First-principles data

Within rev-vdW-DF2, Ru(CH3C(O)CHC(CH2)O)(acac) adsorbed on Al/Ru-terminated RuAl(110) (acac: acetylacetonate) is found to have a shortest Ru-Al distance (adsorbate Ru, surface Al) of 2.46 angstrom, a shortest Ru-Ru bond length at the adsorbate/surface interface of 2.86 angstrom, a shortest C-Ru distance (adsorbate C, surface Ru) of 2.17 angstrom, a shortest C-Al distance (adsorbate C, surface Al) of 2.43 angstrom, a shortest O-Al distance (adsorbate O, surface Al) of 1.96 angstrom and a shortest O-Ru distance (adsorbate O, surface Ru) of 2.13 angstrom.